Relaxed structures from a DFT study of these cases:
- a Se vacancy with added F near the interface of h-BN on monolayer WSe2
- a Se vacancy near the interface of h-BN on monolayer WSe2

They can include metastable forms and reference structures, such as a clean host or a free molecule. Learned potentials proposed many of the starting structures, and made any amorphous part.

A periodic cell (B84FN84Se31W16, charge -1), relaxed in HSE06+D3(BJ):
216
Lattice="13.1978 0 0 0 11.4296 0 0 0 16.7688" pbc="T T T"
Se 4.341 0.317 1.5
Se 2.643 3.216 1.515
Se 6.006 3.215 1.523
Se 1.079 0.285 1.637
Se 7.585 0.282 1.64
Se 10.933 0.303 1.644
Se 9.28 3.167 1.6
Se 12.567 3.177 1.596
Se 7.641 6.049 1.591
Se 10.928 6.048 1.61
Se 1.026 6.052 1.589
Se 4.33 6.06 1.574
Se 5.986 8.94 1.634
Se 9.28 8.91 1.626
Se 12.576 8.904 1.627
Se 2.673 8.955 1.637
W 4.316 2.224 3.059
W 1.053 2.242 3.218
W 7.601 2.233 3.224
W 2.686 5.084 3.212
W 5.977 5.088 3.212
W 9.274 5.078 3.245
W 12.586 5.084 3.244
W 4.329 7.944 3.243
W 10.929 2.227 3.26
W 1.022 7.934 3.26
W 7.642 7.931 3.261
W 10.927 7.947 3.272
W 5.854 10.843 3.284
W 9.263 10.791 3.288
W 12.603 10.789 3.287
W 2.822 10.867 3.279
Se 2.751 3.114 4.83
Se 5.892 3.117 4.824
F 4.355 11.197 4.813
Se 7.549 0.346 4.902
Se 10.935 0.326 4.916
Se 1.119 0.354 4.899
Se 9.25 3.17 4.886
Se 12.602 3.179 4.885
Se 1.053 6.009 4.892
Se 4.33 6.024 4.872
Se 7.612 6.007 4.892
Se 10.929 6.022 4.897
Se 2.691 8.912 4.883
Se 5.97 8.892 4.888
Se 9.27 8.889 4.926
Se 12.587 8.884 4.924
B 2.694 0.438 8.234
N 4.107 0.71 8.23
B 4.579 2.07 8.242
B 2.223 2.887 8.249
N 4.578 9.69 8.249
B 5.049 11.051 8.234
B 9.292 0.439 8.291
N 10.706 0.711 8.323
B 0.337 1.254 8.272
B 6.935 1.253 8.26
N 1.751 1.527 8.252
N 8.35 1.527 8.278
B 11.178 2.071 8.306
N 5.993 2.341 8.262
N 12.592 2.342 8.297
B 8.821 2.888 8.276
N 3.637 3.159 8.256
N 10.236 3.16 8.297
B 6.464 3.702 8.257
B 13.063 3.703 8.274
N 1.279 3.976 8.264
N 7.878 3.976 8.272
B 4.107 4.519 8.255
B 10.706 4.52 8.284
N 5.522 4.792 8.257
N 12.12 4.793 8.281
B 1.749 5.337 8.277
B 8.348 5.337 8.288
N 3.163 5.608 8.271
N 9.762 5.608 8.292
B 5.992 6.153 8.276
B 12.592 6.153 8.291
N 0.807 6.426 8.312
N 7.406 6.426 8.312
B 3.635 6.969 8.272
B 10.235 6.969 8.296
N 5.05 7.241 8.27
N 11.649 7.242 8.293
B 1.28 7.785 8.301
B 7.878 7.785 8.305
N 2.693 8.056 8.289
N 9.292 8.057 8.313
B 5.521 8.603 8.263
B 12.121 8.603 8.291
N 0.338 8.874 8.301
N 6.936 8.874 8.289
B 3.165 9.418 8.255
B 9.763 9.418 8.292
N 11.177 9.691 8.291
B 0.808 10.235 8.274
B 7.406 10.235 8.273
N 2.222 10.507 8.254
N 8.821 10.507 8.283
B 11.648 11.052 8.296
N 6.463 11.322 8.261
N 13.062 11.323 8.281
N 2.685 0.448 11.606
N 9.284 0.448 11.624
B 4.099 0.72 11.604
B 10.698 0.72 11.625
N 0.329 1.264 11.617
N 6.928 1.264 11.611
B 1.743 1.536 11.609
B 8.342 1.536 11.618
N 4.571 2.08 11.602
N 11.17 2.08 11.624
B 5.985 2.353 11.606
B 12.584 2.353 11.62
N 2.214 2.897 11.607
N 8.813 2.897 11.62
B 3.628 3.169 11.604
B 10.227 3.169 11.623
N 6.456 3.713 11.61
N 13.055 3.713 11.619
B 1.272 3.985 11.613
B 7.87 3.985 11.616
N 4.1 4.53 11.607
N 10.698 4.53 11.625
B 5.514 4.802 11.609
B 12.113 4.802 11.623
N 1.743 5.346 11.614
N 8.342 5.346 11.621
B 3.157 5.618 11.611
B 9.756 5.618 11.625
N 5.985 6.162 11.614
N 12.584 6.162 11.624
B 0.8 6.435 11.62
B 7.399 6.435 11.618
N 3.628 6.979 11.613
N 10.227 6.979 11.628
B 5.042 7.251 11.612
B 11.641 7.251 11.627
N 1.272 7.795 11.62
N 7.87 7.795 11.622
B 2.686 8.067 11.614
B 9.284 8.067 11.626
N 5.514 8.612 11.613
N 12.113 8.611 11.628
B 0.329 8.884 11.622
B 6.928 8.884 11.617
N 3.157 9.428 11.611
N 9.756 9.428 11.628
B 4.571 9.7 11.609
B 11.17 9.7 11.628
N 0.8 10.244 11.619
N 7.399 10.244 11.617
B 2.214 10.517 11.611
B 8.813 10.517 11.623
N 5.042 11.061 11.606
N 11.641 11.061 11.627
B 6.456 11.333 11.61
B 13.055 11.333 11.621
B 2.682 0.45 14.944
N 4.095 0.722 14.906
B 4.567 2.082 14.916
N 5.981 2.353 14.924
N 12.58 2.353 14.948
B 2.211 2.899 14.948
N 3.626 3.171 14.924
B 4.096 4.531 14.946
B 1.738 5.348 14.947
N 3.152 5.62 14.948
N 0.796 6.437 14.932
N 7.394 6.437 14.932
B 1.268 7.797 14.949
B 7.867 7.797 14.95
N 2.682 8.068 14.949
B 5.037 11.063 14.942
B 9.28 0.45 14.973
N 10.694 0.722 14.952
B 0.325 1.266 14.963
B 6.923 1.265 14.953
N 1.739 1.539 14.952
N 8.338 1.538 14.969
B 11.166 2.082 14.953
B 8.809 2.899 14.968
N 10.224 3.171 14.956
B 6.452 3.714 14.952
B 13.051 3.714 14.961
N 1.267 3.988 14.95
N 7.866 3.987 14.961
B 10.695 4.531 14.97
N 5.51 4.804 14.95
N 12.109 4.804 14.969
B 8.337 5.348 14.958
N 9.751 5.62 14.967
B 5.981 6.165 14.95
B 12.58 6.165 14.963
B 3.624 6.98 14.957
B 10.223 6.98 14.973
N 5.039 7.253 14.957
N 11.638 7.253 14.975
N 9.281 8.068 14.96
B 5.51 8.614 14.962
B 12.109 8.614 14.981
N 0.326 8.886 14.963
N 6.925 8.886 14.954
B 3.153 9.429 14.963
B 9.752 9.429 14.982
N 4.567 9.702 14.956
N 11.166 9.702 14.986
B 0.797 10.247 14.973
B 7.395 10.246 14.969
N 2.211 10.519 14.962
N 8.809 10.518 14.981
B 11.637 11.063 14.975
N 6.451 11.334 14.952
N 13.051 11.335 14.972

A periodic cell (B84FN84Se31W16, charge -2, net moment 1 μB), relaxed in HSE06+D3(BJ):
216
Lattice="13.1978 0 0 0 11.4296 0 0 0 16.7688" pbc="T T T"
Se 3.87 0.068 1.379
Se 2.184 2.914 1.522
Se 5.553 2.915 1.52
Se 8.821 2.846 1.603
Se 12.113 2.846 1.602
Se 0.564 5.739 1.589
Se 7.175 5.738 1.59
Se 10.472 5.722 1.615
Se 3.874 5.771 1.58
Se 8.828 8.589 1.626
Se 12.108 8.589 1.629
Se 10.469 11.423 1.619
Se 2.205 8.67 1.666
Se 5.532 8.666 1.666
Se 0.654 11.366 1.68
Se 7.09 11.363 1.681
W 3.87 1.905 3.052
W 0.6 1.92 3.223
W 7.138 1.921 3.223
W 2.232 4.785 3.216
W 5.511 4.784 3.217
W 8.809 4.759 3.246
W 12.133 4.759 3.245
W 10.467 1.897 3.262
W 0.533 7.613 3.262
W 3.869 7.643 3.255
W 7.209 7.611 3.263
W 10.468 7.625 3.272
W 8.844 10.467 3.288
W 12.099 10.47 3.289
W 2.512 10.604 3.285
W 5.227 10.6 3.286
Se 2.298 2.81 4.822
Se 5.44 2.81 4.822
Se 0.688 0.003 4.874
Se 7.059 0 4.87
Se 10.468 0.018 4.945
Se 8.788 2.849 4.884
Se 12.145 2.85 4.885
Se 0.59 5.697 4.897
Se 3.873 5.729 4.879
Se 7.149 5.696 4.897
Se 10.473 5.696 4.895
Se 2.215 8.61 4.888
Se 5.522 8.606 4.889
Se 8.819 8.569 4.927
Se 12.117 8.569 4.926
F 3.873 10.913 4.978
B 2.818 0.519 8.227
N 4.232 0.792 8.231
N 1.874 1.607 8.249
B 4.703 2.152 8.236
B 2.346 2.968 8.239
N 3.76 3.241 8.245
B 9.417 0.52 8.289
N 10.831 0.794 8.319
B 0.461 1.335 8.279
B 7.059 1.334 8.276
N 8.474 1.608 8.286
B 11.303 2.153 8.297
N 6.118 2.424 8.27
N 12.717 2.424 8.303
B 8.945 2.969 8.272
N 10.359 3.242 8.287
B 6.588 3.785 8.261
B 13.187 3.785 8.273
N 1.403 4.058 8.266
N 8.002 4.058 8.281
B 4.23 4.602 8.26
B 10.83 4.602 8.288
N 5.645 4.874 8.263
N 12.244 4.874 8.281
B 1.874 5.419 8.282
B 8.473 5.419 8.297
N 3.287 5.69 8.3
N 9.886 5.69 8.322
B 6.117 6.235 8.275
B 12.716 6.235 8.286
N 0.932 6.508 8.302
N 7.531 6.508 8.305
B 3.76 7.051 8.289
B 10.359 7.051 8.313
N 5.174 7.322 8.285
N 11.773 7.322 8.302
B 1.405 7.868 8.286
B 8.003 7.868 8.299
N 2.819 8.139 8.299
N 9.418 8.139 8.326
B 5.644 8.684 8.264
B 12.245 8.684 8.284
N 0.461 8.956 8.283
N 7.06 8.956 8.284
B 3.289 9.5 8.256
B 9.888 9.5 8.299
N 4.703 9.772 8.265
N 11.301 9.773 8.301
B 0.933 10.317 8.27
B 7.529 10.318 8.282
N 2.346 10.588 8.252
N 8.945 10.589 8.291
B 5.173 11.133 8.25
B 11.773 11.134 8.303
N 6.587 11.405 8.297
N 13.186 11.405 8.306
N 2.818 0.537 11.599
N 9.416 0.537 11.623
B 4.232 0.809 11.599
B 10.831 0.809 11.623
N 0.461 1.353 11.612
N 7.06 1.353 11.609
B 1.875 1.625 11.604
B 8.474 1.625 11.617
N 4.703 2.17 11.597
N 11.302 2.17 11.622
B 6.117 2.442 11.604
B 12.716 2.442 11.617
N 2.346 2.986 11.602
N 8.945 2.986 11.62
B 3.76 3.258 11.6
B 10.359 3.258 11.623
N 6.588 3.803 11.609
N 13.187 3.803 11.616
B 1.404 4.075 11.61
B 8.002 4.075 11.617
N 4.232 4.619 11.605
N 10.831 4.619 11.625
B 5.646 4.891 11.609
B 12.245 4.891 11.622
N 1.875 5.435 11.612
N 8.474 5.435 11.622
B 3.289 5.708 11.609
B 9.888 5.707 11.626
N 6.117 6.252 11.615
N 12.716 6.252 11.624
B 0.932 6.524 11.618
B 7.531 6.524 11.62
N 3.76 7.068 11.612
N 10.359 7.068 11.629
B 5.174 7.341 11.612
B 11.773 7.34 11.627
N 1.404 7.885 11.618
N 8.002 7.885 11.624
B 2.818 8.157 11.612
B 9.416 8.157 11.627
N 5.646 8.701 11.613
N 12.245 8.701 11.627
B 0.461 8.973 11.62
B 7.06 8.973 11.618
N 3.289 9.517 11.608
N 9.888 9.517 11.629
B 4.703 9.79 11.606
B 11.302 9.79 11.627
N 0.932 10.334 11.615
N 7.531 10.334 11.617
B 2.346 10.606 11.606
B 8.945 10.606 11.623
N 5.174 11.15 11.602
N 11.773 11.15 11.625
B 6.588 11.422 11.608
B 13.187 11.422 11.617
N 13.188 -0.001 14.941
B 2.82 0.543 14.925
N 4.234 0.817 14.881
B 0.463 1.359 14.943
B 7.061 1.359 14.932
N 1.877 1.631 14.928
B 4.706 2.176 14.908
N 6.12 2.447 14.904
N 12.719 2.448 14.939
B 2.348 2.992 14.943
N 3.762 3.265 14.926
B 6.59 3.808 14.948
N 1.405 4.082 14.938
B 4.233 4.625 14.942
B 1.876 5.442 14.94
N 3.29 5.713 14.922
N 9.888 5.713 14.943
N 0.934 6.532 14.943
N 7.533 6.532 14.946
B 3.762 7.074 14.947
N 2.821 8.162 14.94
B 3.291 9.524 14.949
N 4.705 9.796 14.938
N 2.348 10.612 14.939
B 5.176 11.157 14.919
N 6.589 11.428 14.919
B 9.418 0.543 14.975
N 10.833 0.817 14.957
N 8.475 1.631 14.957
B 11.305 2.176 14.963
B 8.947 2.992 14.973
N 10.361 3.265 14.968
B 13.19 3.808 14.957
N 8.004 4.081 14.958
B 10.832 4.625 14.969
N 5.647 4.897 14.952
N 12.246 4.897 14.969
B 8.475 5.442 14.956
B 6.119 6.258 14.963
B 12.719 6.258 14.97
B 10.361 7.074 14.961
N 5.176 7.346 14.959
N 11.775 7.346 14.971
B 1.407 7.892 14.959
B 8.005 7.892 14.964
N 9.419 8.162 14.954
B 5.647 8.708 14.969
B 12.247 8.707 14.986
N 0.463 8.98 14.972
N 7.062 8.98 14.967
B 9.89 9.524 14.98
N 11.303 9.796 14.978
B 0.934 10.341 14.963
B 7.532 10.341 14.967
N 8.947 10.612 14.978
B 11.775 11.157 14.967

A periodic cell (B84FN84Se31W16, charge -3), relaxed in HSE06+D3(BJ):
216
Lattice="13.1978 0 0 0 11.4296 0 0 0 16.7688" pbc="T T T"
Se 4.015 0.401 1.373
Se 2.335 3.244 1.517
Se 5.706 3.258 1.51
Se 10.614 0.32 1.612
Se 8.973 3.168 1.597
Se 12.261 3.171 1.6
Se 0.71 6.058 1.587
Se 4.014 6.112 1.589
Se 7.324 6.062 1.589
Se 10.616 6.05 1.613
Se 8.973 8.923 1.637
Se 12.255 8.911 1.636
Se 0.818 0.246 1.705
Se 7.206 0.247 1.712
Se 2.341 8.981 1.675
Se 5.688 8.974 1.675
W 4.03 2.248 3.034
W 0.754 2.256 3.218
W 7.277 2.271 3.214
W 2.372 5.106 3.218
W 5.659 5.114 3.217
W 8.957 5.08 3.243
W 12.277 5.084 3.243
W 10.616 2.218 3.26
W 0.667 7.917 3.268
W 7.367 7.919 3.27
W 4.015 7.975 3.273
W 10.613 7.951 3.274
W 8.998 10.808 3.293
W 12.231 10.799 3.293
W 2.708 10.897 3.306
W 5.305 10.885 3.31
Se 2.459 3.122 4.817
Se 5.584 3.139 4.821
Se 0.84 0.322 4.863
Se 7.183 0.329 4.857
Se 8.936 3.17 4.88
Se 12.296 3.174 4.88
Se 0.732 6.007 4.903
Se 7.301 6.008 4.901
Se 10.617 6.02 4.894
Se 4.015 6.054 4.881
Se 2.335 8.907 4.91
Se 5.694 8.898 4.915
Se 8.969 8.903 4.927
Se 12.259 8.89 4.925
Se 10.615 0.351 4.957
F 4.01 11.167 5.018
B 2.783 0.424 8.218
N 4.196 0.697 8.226
B 7.024 1.239 8.249
N 1.839 1.514 8.239
B 4.668 2.056 8.223
B 2.311 2.874 8.226
N 3.725 3.146 8.241
B 6.552 3.689 8.249
B 4.195 4.506 8.249
B 5.137 11.037 8.236
B 9.382 0.426 8.291
N 10.795 0.698 8.341
B 0.426 1.24 8.259
N 8.439 1.513 8.276
B 11.267 2.057 8.299
N 6.082 2.328 8.253
N 12.681 2.329 8.292
B 8.909 2.874 8.265
N 10.324 3.146 8.289
B 13.151 3.69 8.263
N 1.367 3.963 8.263
N 7.966 3.963 8.281
B 10.794 4.507 8.28
N 5.61 4.779 8.26
N 12.209 4.78 8.281
B 1.838 5.323 8.281
B 8.436 5.324 8.297
N 3.252 5.594 8.29
N 9.851 5.595 8.311
B 6.081 6.14 8.276
B 12.681 6.141 8.286
N 0.896 6.413 8.32
N 7.495 6.413 8.323
B 3.724 6.955 8.277
B 10.323 6.955 8.298
N 5.138 7.228 8.281
N 11.738 7.228 8.295
B 1.369 7.773 8.293
B 7.966 7.773 8.302
N 2.783 8.043 8.299
N 9.382 8.043 8.319
B 5.609 8.589 8.256
B 12.209 8.59 8.281
N 0.426 8.861 8.292
N 7.025 8.861 8.289
B 3.253 9.405 8.251
B 9.851 9.405 8.293
N 4.666 9.677 8.261
N 11.265 9.678 8.306
B 0.897 10.222 8.265
B 7.494 10.222 8.273
N 2.31 10.494 8.253
N 8.909 10.495 8.293
B 11.737 11.039 8.306
N 6.551 11.309 8.277
N 13.15 11.309 8.295
N 2.776 0.444 11.597
N 9.375 0.444 11.623
B 4.19 0.716 11.596
B 10.789 0.716 11.623
N 0.419 1.26 11.611
N 7.018 1.261 11.606
B 1.833 1.532 11.601
B 8.432 1.532 11.615
N 4.661 2.077 11.593
N 11.26 2.077 11.622
B 6.075 2.349 11.601
B 12.674 2.349 11.616
N 2.305 2.893 11.599
N 8.903 2.893 11.618
B 3.719 3.165 11.597
B 10.318 3.165 11.622
N 6.547 3.71 11.606
N 13.146 3.71 11.615
B 1.362 3.982 11.608
B 7.961 3.982 11.615
N 4.19 4.526 11.602
N 10.789 4.526 11.624
B 5.604 4.798 11.606
B 12.203 4.798 11.621
N 1.833 5.342 11.611
N 8.432 5.342 11.621
B 3.247 5.615 11.607
B 9.846 5.614 11.625
N 6.075 6.159 11.613
N 12.674 6.159 11.624
B 0.891 6.431 11.618
B 7.489 6.431 11.619
N 3.719 6.975 11.611
N 10.318 6.975 11.63
B 5.133 7.248 11.611
B 11.732 7.247 11.628
N 1.362 7.792 11.619
N 7.961 7.792 11.623
B 2.776 8.064 11.612
B 9.375 8.064 11.627
N 5.604 8.608 11.612
N 12.203 8.608 11.629
B 0.42 8.88 11.621
B 7.018 8.88 11.616
N 3.247 9.425 11.607
N 9.846 9.425 11.629
B 4.661 9.697 11.605
B 11.26 9.697 11.628
N 0.891 10.241 11.616
N 7.489 10.241 11.616
B 2.305 10.513 11.606
B 8.903 10.513 11.623
N 5.133 11.057 11.599
N 11.732 11.057 11.626
B 6.546 11.329 11.606
B 13.146 11.329 11.617
B 2.774 0.457 14.929
N 4.186 0.729 14.858
N 10.785 0.729 14.939
B 7.013 1.271 14.95
N 1.83 1.545 14.937
B 4.658 2.088 14.903
N 6.072 2.36 14.912
N 12.671 2.36 14.943
B 2.301 2.906 14.945
N 3.715 3.178 14.918
N 1.357 3.995 14.93
B 4.186 4.538 14.944
N 5.6 4.811 14.943
B 1.828 5.355 14.936
N 3.242 5.626 14.93
N 0.887 6.445 14.925
N 7.486 6.444 14.927
N 4.657 9.71 14.943
N 2.301 10.526 14.949
B 5.127 11.07 14.921
N 6.542 11.341 14.929
B 9.371 0.457 14.977
B 0.416 1.272 14.96
N 8.428 1.545 14.967
B 11.257 2.089 14.958
B 8.899 2.906 14.979
N 10.314 3.178 14.962
B 6.542 3.721 14.953
B 13.142 3.721 14.959
N 7.956 3.994 14.954
B 10.785 4.538 14.973
N 12.199 4.811 14.964
B 8.427 5.355 14.954
N 9.841 5.626 14.952
B 6.071 6.172 14.956
B 12.671 6.172 14.967
B 3.715 6.987 14.961
B 10.314 6.987 14.976
N 5.129 7.26 14.96
N 11.728 7.26 14.977
B 1.359 7.804 14.961
B 7.957 7.804 14.962
N 2.773 8.075 14.95
N 9.372 8.075 14.962
B 5.6 8.621 14.977
B 12.2 8.621 14.995
N 0.416 8.893 14.975
N 7.015 8.893 14.966
B 3.243 9.437 14.963
B 9.842 9.437 14.989
N 11.255 9.71 14.979
B 0.887 10.254 14.977
B 7.484 10.254 14.976
N 8.899 10.526 14.98
B 11.727 11.07 14.969
N 13.141 11.341 14.955

A periodic cell (B84N84Se32W16), relaxed in r2SCAN+rVV10:
216
Lattice="13.1978 0 0 0 11.4296 0 0 0 16.7688" pbc="T T T"
Se 2.156 1.917 1.569
Se 5.454 1.916 1.57
Se 8.754 1.917 1.569
Se 12.053 1.915 1.568
Se 0.506 4.773 1.568
Se 3.809 4.773 1.569
Se 7.105 4.774 1.568
Se 10.407 4.773 1.568
Se 2.155 7.63 1.569
Se 5.455 7.632 1.569
Se 8.753 7.63 1.569
Se 12.054 7.632 1.568
Se 0.509 10.488 1.568
Se 3.806 10.489 1.568
Se 7.108 10.488 1.569
Se 10.404 10.489 1.568
W 0.507 0.964 3.233
W 3.805 0.963 3.234
W 7.106 0.964 3.234
W 10.404 0.963 3.233
W 2.158 3.822 3.234
W 5.457 3.821 3.234
W 8.756 3.822 3.234
W 12.056 3.82 3.233
W 0.506 6.678 3.233
W 3.806 6.678 3.234
W 7.105 6.678 3.234
W 10.405 6.679 3.233
W 2.158 9.536 3.233
W 5.457 9.537 3.234
W 8.757 9.536 3.233
W 12.056 9.537 3.233
Se 2.155 1.917 4.899
Se 5.454 1.916 4.899
Se 8.755 1.917 4.899
Se 12.053 1.915 4.898
Se 0.506 4.774 4.899
Se 3.808 4.774 4.899
Se 7.105 4.774 4.9
Se 10.408 4.774 4.898
Se 2.154 7.63 4.898
Se 5.455 7.632 4.898
Se 8.754 7.63 4.898
Se 12.054 7.632 4.898
Se 0.509 10.488 4.898
Se 3.805 10.489 4.9
Se 7.108 10.488 4.899
Se 10.405 10.488 4.899
N 3.78 0.26 8.345
N 10.379 0.26 8.344
N 1.423 1.075 8.348
N 8.022 1.075 8.349
B 1.895 2.436 8.345
B 8.494 2.436 8.345
N 3.309 2.709 8.343
N 9.908 2.709 8.342
N 0.952 3.524 8.344
N 7.551 3.524 8.344
B 3.78 4.069 8.344
B 10.379 4.069 8.343
N 5.195 4.341 8.338
N 11.794 4.341 8.337
B 1.423 4.885 8.346
B 8.022 4.885 8.346
B 5.665 5.702 8.341
B 12.264 5.702 8.341
N 0.481 5.975 8.344
N 7.08 5.975 8.344
N 4.722 6.79 8.348
N 11.321 6.79 8.348
B 5.194 8.151 8.344
B 11.793 8.151 8.345
N 0.01 8.424 8.343
N 6.609 8.424 8.342
N 4.252 9.239 8.344
N 10.851 9.239 8.344
B 0.48 9.784 8.344
B 7.079 9.784 8.344
N 1.895 10.056 8.338
N 8.494 10.056 8.338
B 4.723 10.6 8.346
B 11.321 10.6 8.347
B 2.366 11.417 8.341
B 8.965 11.417 8.341
B 0.009 0.803 8.361
B 6.608 0.803 8.362
B 4.252 1.62 8.356
B 10.851 1.62 8.355
N 5.666 1.892 8.377
N 12.265 1.892 8.376
B 6.137 3.252 8.354
B 12.736 3.252 8.353
N 2.837 5.158 8.352
N 9.435 5.158 8.352
B 3.308 6.518 8.361
B 9.907 6.518 8.361
B 0.953 7.335 8.356
B 7.552 7.335 8.355
N 2.366 7.607 8.376
N 8.965 7.607 8.376
B 2.838 8.967 8.353
B 9.437 8.967 8.353
N 6.136 10.873 8.353
N 12.735 10.873 8.353
B 3.778 0.263 11.619
B 10.377 0.263 11.619
N 0.007 0.807 11.619
N 6.606 0.807 11.619
B 1.421 1.079 11.619
B 8.02 1.079 11.619
N 4.249 1.624 11.619
N 10.848 1.624 11.619
B 5.663 1.896 11.619
B 12.262 1.896 11.618
N 1.893 2.44 11.618
N 8.492 2.44 11.619
B 3.307 2.712 11.618
B 9.906 2.712 11.618
N 6.135 3.256 11.619
N 12.734 3.256 11.618
B 0.95 3.529 11.618
B 7.549 3.529 11.618
N 3.778 4.073 11.618
N 10.377 4.073 11.618
B 5.192 4.345 11.618
B 11.791 4.345 11.618
N 1.421 4.889 11.618
N 8.02 4.889 11.618
B 2.835 5.161 11.618
B 9.434 5.161 11.618
N 5.663 5.706 11.618
N 12.262 5.706 11.618
B 0.479 5.978 11.618
B 7.077 5.978 11.618
N 3.307 6.522 11.618
N 9.906 6.522 11.618
B 4.721 6.794 11.618
B 11.32 6.794 11.618
N 0.95 7.338 11.618
N 7.549 7.338 11.618
B 2.364 7.611 11.618
B 8.963 7.611 11.618
N 5.192 8.155 11.618
N 11.791 8.155 11.619
B 0.007 8.427 11.618
B 6.606 8.427 11.618
N 2.835 8.971 11.618
N 9.434 8.971 11.619
B 4.249 9.243 11.618
B 10.848 9.243 11.619
N 0.479 9.788 11.619
N 7.077 9.788 11.619
B 1.893 10.06 11.619
B 8.492 10.06 11.619
N 4.721 10.604 11.619
N 11.32 10.604 11.619
B 6.135 10.876 11.619
B 12.734 10.876 11.619
N 2.364 11.42 11.619
N 8.963 11.42 11.619
N 3.781 0.26 14.894
N 10.38 0.26 14.893
B 0.01 0.803 14.876
B 6.608 0.803 14.876
N 1.424 1.075 14.889
N 8.023 1.075 14.889
B 4.253 1.62 14.882
B 10.852 1.62 14.881
N 5.667 1.892 14.861
N 12.266 1.892 14.86
B 1.896 2.436 14.892
B 8.495 2.436 14.892
N 3.31 2.709 14.895
N 9.909 2.709 14.893
B 6.138 3.252 14.884
B 12.737 3.252 14.883
N 0.953 3.524 14.892
N 7.552 3.524 14.893
B 3.781 4.069 14.894
B 10.38 4.069 14.893
N 5.196 4.341 14.899
N 11.794 4.341 14.898
B 1.424 4.885 14.89
B 8.023 4.885 14.89
N 2.837 5.158 14.884
N 9.436 5.158 14.884
B 5.666 5.702 14.896
B 12.265 5.702 14.895
N 0.481 5.975 14.892
N 7.08 5.975 14.892
B 3.309 6.518 14.875
B 9.908 6.518 14.875
N 4.723 6.79 14.888
N 11.322 6.79 14.888
B 0.954 7.335 14.881
B 7.553 7.335 14.88
N 2.367 7.607 14.859
N 8.966 7.607 14.859
B 5.195 8.15 14.892
B 11.794 8.15 14.892
N 0.011 8.423 14.894
N 6.609 8.423 14.894
B 2.838 8.966 14.883
B 9.437 8.966 14.883
N 4.253 9.239 14.892
N 10.851 9.239 14.893
B 0.481 9.784 14.894
B 7.08 9.784 14.894
N 1.896 10.056 14.899
N 8.495 10.056 14.899
B 4.723 10.6 14.891
B 11.322 10.6 14.891
N 6.137 10.872 14.885
N 12.736 10.872 14.885
B 2.367 11.416 14.897
B 8.966 11.417 14.896
